According to ωB97M-V//ωB97X-D3(BJ), gaseous Ni(EtCp)H (name: (ethylcyclopentadienyl)hydridonickel) has a Ni 3d AO contribution to the excess-electron MO (optimized anion) of 72 %, a C 2p AO contribution to the excess-electron MO (optimized anion) of 12 %, a Ni 4s AO contribution to the excess-electron MO (optimized anion) of 12 % and an rms radius of the added electron's orbital at the anion equilibrium geometry of 1.4 Å. At the ωB97M-V//ωB97X-D3(BJ) level, gaseous NiI(NH2) (name: amidoiodonickel) shows a Ni 3d AO contribution to the excess-electron MO (optimized anion) of 85 %, a Ni 4s AO contribution to the excess-electron MO (optimized anion) of 12 % and an rms radius of the added electron's orbital at the anion equilibrium geometry of 1.0 Å. According to ωB97M-V//ωB97X-D3(BJ), gaseous NiHI (name: hydridoiodonickel) has a Ni 3d AO contribution to the excess-electron MO (optimized anion) of 66 %, a Ni 4s AO contribution to the excess-electron MO (optimized anion) of 30 % and an rms radius of the added electron's orbital at the anion equilibrium geometry of 1.2 Å.